First-principles data

| formula | space group | theory | remark | result |
|---|---|---|---|---|
| Al7Te10 | R32 | r2SCAN+rVV10 and r2SCAN | signs depend on the cell's orientation | piezoelectric stress coefficient (e11) 0.05 C/m²; piezoelectric stress coefficient (e14) -0.03 C/m² |
| NiP2Se6 | C2 | r2SCAN+rVV10 and r2SCAN | signs depend on the cell's orientation | piezoelectric stress coefficient (e34) -0.01 C/m²; piezoelectric stress coefficient (e36) 0.05 C/m² |
| LaTiNbO6 | C2 | r2SCAN | signs depend on the cell's orientation | piezoelectric stress coefficient (e14) 0.04 C/m²; piezoelectric stress coefficient (e16) 0.02 C/m²; piezoelectric stress coefficient (e21) 0.02 C/m²; piezoelectric stress coefficient (e22) 0.02 C/m²; piezoelectric stress coefficient (e23) -0.03 C/m²; piezoelectric stress coefficient (e25) 0.05 C/m² |
| RbSb(SO4)F2 | Pna21 | r2SCAN | signs depend on the cell's orientation | piezoelectric stress coefficient (e15) 0.12 C/m²; piezoelectric stress coefficient (e24) -0.25 C/m²; piezoelectric stress coefficient (e31) 0.14 C/m²; piezoelectric stress coefficient (e32) 0.00 C/m²; piezoelectric stress coefficient (e33) 0.13 C/m² |
| SrWON2 | P1 | r2SCAN | signs depend on the cell's orientation | piezoelectric stress coefficient (e11) -0.27 C/m²; piezoelectric stress coefficient (e12) 0.42 C/m²; piezoelectric stress coefficient (e13) 0.66 C/m²; piezoelectric stress coefficient (e14) -0.35 C/m²; piezoelectric stress coefficient (e15) -3.76 C/m²; piezoelectric stress coefficient (e16) -0.46 C/m² |
| Sn(PF6)F | P1 | r2SCAN+rVV10 and r2SCAN | signs depend on the cell's orientation | piezoelectric stress coefficient (e31) 0.12 C/m²; piezoelectric stress coefficient (e32) 0.08 C/m²; piezoelectric stress coefficient (e33) 0.03 C/m²; piezoelectric stress coefficient (e34) -0.03 C/m²; piezoelectric stress coefficient (e35) 0.21 C/m²; piezoelectric stress coefficient (e36) -0.01 C/m² |
| NSe2 | P1 | r2SCAN+rVV10 and r2SCAN | signs depend on the cell's orientation | piezoelectric stress coefficient (e31) -0.01 C/m²; piezoelectric stress coefficient (e32) 0.01 C/m²; piezoelectric stress coefficient (e33) -0.01 C/m²; piezoelectric stress coefficient (e34) -0.02 C/m²; piezoelectric stress coefficient (e35) 0.00 C/m²; piezoelectric stress coefficient (e36) 0.00 C/m² |
| HfNbO4 | I41md | PBEsol+U | signs depend on the cell's orientation | piezoelectric stress coefficient (e15) 0.13 C/m²; piezoelectric stress coefficient (e31) 0.19 C/m²; piezoelectric stress coefficient (e33) 0.14 C/m² |
| Ca4TbO(BO3)3 | Cm | r2SCAN | signs depend on the cell's orientation | piezoelectric stress coefficient (e11) 0.27 C/m²; piezoelectric stress coefficient (e12) 0.48 C/m²; piezoelectric stress coefficient (e13) -0.19 C/m²; piezoelectric stress coefficient (e15) 0.25 C/m²; piezoelectric stress coefficient (e24) 0.28 C/m²; piezoelectric stress coefficient (e26) 0.65 C/m² |
| wittichenite (BiCu3S3) | - | r2SCAN | signs depend on the cell's orientation | piezoelectric stress coefficient (e14) 0.23 C/m²; piezoelectric stress coefficient (e25) 0.11 C/m²; piezoelectric stress coefficient (e36) 0.21 C/m² |
| AlSiP | P3m1 | r2SCAN | signs depend on the cell's orientation | piezoelectric stress coefficient (e15) 0.00 C/m²; piezoelectric stress coefficient (e22) -0.01 C/m²; piezoelectric stress coefficient (e31) -0.02 C/m²; piezoelectric stress coefficient (e33) 0.04 C/m² |
| melilite-type Eu2MnSi2O7 | - | PBEsol+U | signs depend on the cell's orientation | piezoelectric stress coefficient (e14) -0.02 C/m²; piezoelectric stress coefficient (e36) -0.14 C/m² |
| CuInGeS4 | I-4 | r2SCAN | signs depend on the cell's orientation | piezoelectric stress coefficient (e14) 0.12 C/m²; piezoelectric stress coefficient (e15) 0.12 C/m²; piezoelectric stress coefficient (e31) 0.14 C/m²; piezoelectric stress coefficient (e36) 0.31 C/m² |
| CuNi2TeO6 | P1 | r2SCAN+U and HSE06 | signs depend on the cell's orientation | piezoelectric stress coefficient (e21) 0.03 C/m²; piezoelectric stress coefficient (e22) -0.17 C/m²; piezoelectric stress coefficient (e23) -0.15 C/m²; piezoelectric stress coefficient (e24) 0.02 C/m²; piezoelectric stress coefficient (e25) -0.08 C/m²; piezoelectric stress coefficient (e26) -0.02 C/m² |
| BeSiAsP | Cc | r2SCAN | signs depend on the cell's orientation | piezoelectric stress coefficient (e11) -0.06 C/m²; piezoelectric stress coefficient (e12) -0.03 C/m²; piezoelectric stress coefficient (e13) -0.03 C/m²; piezoelectric stress coefficient (e15) 0.18 C/m²; piezoelectric stress coefficient (e24) -0.18 C/m²; piezoelectric stress coefficient (e26) 0.01 C/m² |
| HoAl3(BO3)4 | R32 | r2SCAN | signs depend on the cell's orientation | piezoelectric stress coefficient (e11) 0.94 C/m²; piezoelectric stress coefficient (e14) -0.34 C/m² |
| BaAu2GeSeS3 | P1 | r2SCAN+rVV10 and r2SCAN | signs depend on the cell's orientation | piezoelectric stress coefficient (e21) -0.06 C/m²; piezoelectric stress coefficient (e22) 0.08 C/m²; piezoelectric stress coefficient (e23) 0.02 C/m²; piezoelectric stress coefficient (e24) 0.02 C/m²; piezoelectric stress coefficient (e25) -0.09 C/m²; piezoelectric stress coefficient (e26) 0.10 C/m² |
| Sr2NiIrO6 | P1 | r2SCAN+U and PBEsol+U | signs depend on the cell's orientation | piezoelectric stress coefficient (e31) 0.07 C/m²; piezoelectric stress coefficient (e32) -0.09 C/m²; piezoelectric stress coefficient (e33) 0.00 C/m²; piezoelectric stress coefficient (e34) -0.14 C/m²; piezoelectric stress coefficient (e35) 0.24 C/m²; piezoelectric stress coefficient (e36) 0.11 C/m² |
| Cu3TaTe2S2 | Cmm2 | r2SCAN | signs depend on the cell's orientation | piezoelectric stress coefficient (e15) 0.09 C/m²; piezoelectric stress coefficient (e24) -0.16 C/m²; piezoelectric stress coefficient (e31) -0.02 C/m²; piezoelectric stress coefficient (e32) -0.17 C/m²; piezoelectric stress coefficient (e33) -0.02 C/m² |
| K2FeP2O7 | P-421m | r2SCAN+U and HSE06 | signs depend on the cell's orientation | piezoelectric stress coefficient (e14) -0.03 C/m²; piezoelectric stress coefficient (e36) -0.14 C/m² |
| Sr2GeS4 | Ama2 | r2SCAN+rVV10 and r2SCAN | signs depend on the cell's orientation | piezoelectric stress coefficient (e15) -0.60 C/m²; piezoelectric stress coefficient (e24) 0.17 C/m²; piezoelectric stress coefficient (e31) -0.40 C/m²; piezoelectric stress coefficient (e32) 0.02 C/m²; piezoelectric stress coefficient (e33) 0.40 C/m² |
| Ca2CoSi2O7 | P-421m | r2SCAN+U and HSE06 | signs depend on the cell's orientation | piezoelectric stress coefficient (e14) 0.17 C/m²; piezoelectric stress coefficient (e36) -0.11 C/m² |
| LaY3O6 | C2 | r2SCAN | signs depend on the cell's orientation | piezoelectric stress coefficient (e34) -0.03 C/m²; piezoelectric stress coefficient (e36) 0.01 C/m² |
| LiSrB3S6 | Cc | r2SCAN | signs depend on the cell's orientation | piezoelectric stress coefficient (e11) 0.08 C/m²; piezoelectric stress coefficient (e12) -0.21 C/m²; piezoelectric stress coefficient (e13) 0.00 C/m²; piezoelectric stress coefficient (e15) 0.00 C/m²; piezoelectric stress coefficient (e24) 0.02 C/m²; piezoelectric stress coefficient (e26) -0.11 C/m² |